Compound; Space group; System; Theory; Remark; Result
Mn₃Ge; I4/mmm; substitutional nickel impurity at the manganese site (site 1 of 2), 1 of 24 replaced; r2SCAN; doubtful; "N(E) within ~0.4 eV of E_F 0.599 states/eV per atom; spin polarization near the Fermi level -22.81 %; total magnetization of the cell 16.2 μ_B; largest on-site spin moment 3.735 μ_B"
Hf₃NbS₈; P3̄m1; -; r²SCAN+rVV10; -; N(E) within ~0.4 eV of E_F 0.204 states/eV per atom
Mg₃LaAl₈; P3m1; substitutional germanium impurity at the aluminum site (site 1 of 4), dopant: Ge, 4.17%; SG4; -; N(E) within ~0.4 eV of E_F 0.428 states/eV per atom
TaRu5Al4; P-1; neutral Al vacancy (site 1 of 2), 30-atom cell; r2SCAN; -; N(E) within ~0.4 eV of E_F 0.713 states/eV per atom